r2SCAN+rVV10 predicts that Pd2SnO6 [C2/m, #12] (300 K) has a cubic forces at classical thermal displacements percent of harmonic of 13, a four phonon percent of heat carrying phonons scattering of 5 and a tunnelling percent of conductivity of 0.00.